| compound | symmetry | case | theory | strain energy [meV per atom] |
|---|---|---|---|---|
| tetragonal Cu1 N2 Rb1 Ti1 | P-4m2 | +0.75% [001] uniaxial strain | PBEsol | 0.235 |